Simulation summary

Within RPBE, rock-salt EuS (space group Fm-3m) is found to have a TO phonon at Γ of 175 cm⁻¹. In experiments on it, the zone-centre TO phonon is 178 cm⁻¹ (300 K).